DFT results

DD-PBE0 on HSE06 geometries predicts that Ta on the Hf site in ferroelectric orthorhombic hafnia (charge 0, spin 1/2, about C1 symmetry, nucleus: O with 1 Ta at 2.02 Å and 2 Hf at 2.13 to 2.15 Å, 2.02 Å from the atom with the most spin) (remark: the electron may be partly the host's own) has a ¹⁷O hyperfine coupling (A_xx + A_yy + A_zz)/3 of 3.15 MHz, a ¹⁷O anisotropic hfi parameter (A∥ − a)/2 of -3.13 MHz, a ¹⁷O quadrupole coupling constant of 2.51 MHz and a site spin magnetisation (Voronoi-cell integration) of 0.038 electrons. DD-PBE0 on HSE06 geometries gives Ir on the Ti site in rutile titania (charge +3, spin 1, about D2h symmetry, nucleus: O with 1 Ir at 1.88 Å and 2 Ti at 2.09 Å, 1.88 Å from the atom with the most spin, mean of 4 alike) (remark: the ground state is unsure) a ¹⁷O hyperfine coupling (A_xx + A_yy + A_zz)/3 of -6.85 MHz, a ¹⁷O anisotropic hfi parameter (A∥ − a)/2 of 10.3 MHz, a ¹⁷O quadrupole coupling constant of -3.30 MHz and a site spin magnetisation (Voronoi-cell integration) of 0.243 electrons. PBEsol on HSE06 geometries predicts that a complex of B on the Mg site and a Mg vacancy in magnesia (charge 0, spin 1/2, about Cs symmetry, nucleus: O with 5 Mg at 2.02 to 2.07 Å, 3.06 Å from the atom with the most spin, mean of 2 alike) (remark: HSE06, which gave the structure, may spread the hole too far) has a ¹⁷O hyperfine coupling (A_xx + A_yy + A_zz)/3 of -2.91 MHz, a ¹⁷O anisotropic hfi parameter (A∥ − a)/2 of -10.3 MHz, a ¹⁷O quadrupole coupling constant of 1.02 MHz and a site spin magnetisation (Voronoi-cell integration) of 0.068 electrons. r2SCAN on HSE06 geometries predicts that Cd on the Sn site in rutile stannic oxide [P42/mnm, No. 136] (charge -1, spin 1/2, about C2h symmetry, nucleus: O with 2 Sn at 2.04 Å and 1 Cd at 2.15 Å, with the most spin, mean of 2 alike) (remark: in a test radical the isotropic part was over 25% off the all-electron value) has a ¹⁷O hyperfine coupling (A_xx + A_yy + A_zz)/3 of -53.9 MHz and a ¹⁷O anisotropic hfi parameter (A∥ − a)/2 of -38.7 MHz. DD-PBE0 on HSE06 geometries gives Re on the Ga site in monoclinic gallium(III) oxide (charge +3, spin 1/2, on the Ga site with 6 O at a mean 2.00 Å, about Cs symmetry, nucleus: O with 3 Ga at 1.94 to 2.15 Å and 1 Re at 2.02 Å, 2.02 Å from the atom with the most spin, mean of 2 alike) a ¹⁷O hyperfine coupling (A_xx + A_yy + A_zz)/3 of -1.32 MHz, a ¹⁷O anisotropic hfi parameter (A∥ − a)/2 of -6.03 MHz, a ¹⁷O quadrupole coupling constant of -2.61 MHz and a site spin magnetisation (Voronoi-cell integration) of 0.040 electrons. PBEsol on HSE06 geometries gives a complex of Ga on the Zr site and Nb on the Zr site in monoclinic zirconium dioxide [P21/c, No. 14] (charge +1, spin 1/2, about C1 symmetry, nucleus: O with 3 Zr at 2.04 to 2.20 Å, 2.73 Å from the atom with the most spin) (remark: a lower, rearranged state exists) a ¹⁷O hyperfine coupling (A_xx + A_yy + A_zz)/3 of -7.05 MHz, a ¹⁷O anisotropic hfi parameter (A∥ − a)/2 of -13.2 MHz and a site spin magnetisation (Voronoi-cell integration) of 0.084 electrons. PBEsol on HSE06 geometries predicts that Ni on the Hf site in hafnon (hafnium orthosilicate) (charge 0, spin 1, about C1 symmetry, nucleus: O with 1 Si at 1.62 Å, 1 Ni at 2.12 Å and 1 Hf at 2.17 Å, 2.12 Å from the atom with the most spin) has a ¹⁷O hyperfine coupling (A_xx + A_yy + A_zz)/3 of -25.1 MHz, a ¹⁷O anisotropic hfi parameter (A∥ − a)/2 of -4.29 MHz, a ¹⁷O quadrupole coupling constant of 3.46 MHz and a site spin magnetisation (Voronoi-cell integration) of 0.046 electrons. DFT-HSE06 gives a complex of As on the Ge site and a Ge vacancy in rutile germania (charge -2, spin 1/2, about C1 symmetry, nucleus: O with 2 Ge at 1.91 to 1.92 Å, with the most spin) a ¹⁷O hyperfine coupling (A_xx + A_yy + A_zz)/3 of -51.1 MHz, a ¹⁷O anisotropic hfi parameter (A∥ − a)/2 of -133 MHz, a ¹⁷O quadrupole coupling constant of -13.5 MHz, a η of 0.86, a site spin magnetisation (Voronoi-cell integration) of 0.895 electrons and a site-projected net spin of s character (PAW sphere) of 0.013 electrons. DD-PBE0 on HSE06 geometries predicts that Os on the Al site in α-aluminum oxide [R-3c, No. 167] (charge +3, spin 1, about C1 symmetry, nucleus: O with 3 Al at 1.92 to 2.13 Å and 1 Os at 1.96 Å, 1.96 Å from the atom with the most spin) has a ¹⁷O hyperfine coupling (A_xx + A_yy + A_zz)/3 of -3.79 MHz, a ¹⁷O anisotropic hfi parameter (A∥ − a)/2 of 4.38 MHz, a ¹⁷O quadrupole coupling constant of -3.78 MHz and a site spin magnetisation (Voronoi-cell integration) of 0.090 electrons. PBEsol on HSE06 geometries predicts that Ir on the Si site in α-quartz silicon dioxide [P3221, No. 154] (charge -2, spin 1/2, about C1 symmetry, nucleus: O with 1 Si at 1.58 Å and 1 Ir at 2.05 Å, part of the defect, 2.05 Å from the atom with the most spin) has a ¹⁷O hyperfine coupling (A_xx + A_yy + A_zz)/3 of 0.72 MHz, a ¹⁷O anisotropic hfi parameter (A∥ − a)/2 of 0.25 MHz and a site spin magnetisation (Voronoi-cell integration) of -0.004 electrons. DD-PBE0 on HSE06 geometries gives Co on the La site in hexagonal lanthana (charge -1, spin 3/2, about C3v symmetry, nucleus: O with 1 Co at 2.00 Å and 3 La at 2.43 to 2.49 Å, 2.0 Å from the atom with the most spin, mean of 3 alike) a ¹⁷O hyperfine coupling (A_xx + A_yy + A_zz)/3 of -8.27 MHz, a ¹⁷O anisotropic hfi parameter (A∥ − a)/2 of 1.76 MHz, a ¹⁷O quadrupole coupling constant of -2.18 MHz and a site spin magnetisation (Voronoi-cell integration) of 0.063 electrons. PBEsol on HSE06 geometries predicts that a complex of Y on the Hf site and Y on the Zr site in ordered Hf0.5Zr0.5O2 [Pc, No. 7] (polar orthorhombic phase, Hf and Zr in alternate (001) planes, charge -1, spin 1/2, about C1 symmetry, nucleus: O with 1 Hf at 2.06 Å, 1 Zr at 2.11 Å and 2 Y at 2.20 to 2.98 Å, 2.66 Å from the atom with the most spin) (remark: this charge is never the stable one) has a ¹⁷O hyperfine coupling (A_xx + A_yy + A_zz)/3 of -7.24 MHz, a ¹⁷O anisotropic hfi parameter (A∥ − a)/2 of -13.5 MHz, a ¹⁷O quadrupole coupling constant of 1.66 MHz and a site spin magnetisation (Voronoi-cell integration) of 0.087 electrons. r2SCAN on HSE06 geometries gives a complex of N on the O site and H in an interstitial position in C-type yttria (charge +1, spin 1/2, about C1 symmetry, nucleus: O with 4 Y at 2.25 to 2.34 Å, 3.02 Å from the atom with the most spin) (remark: this charge is never the stable one; in a test radical the isotropic part was over 25% off the all-electron value) a ¹⁷O hyperfine coupling (A_xx + A_yy + A_zz)/3 of -3.08 MHz and a ¹⁷O anisotropic hfi parameter (A∥ − a)/2 of -3.23 MHz.